We ran r2SCAN on Sr2LiNS [P4/mmm, No. 123] and found that its E_form is -1.3 eV per atom.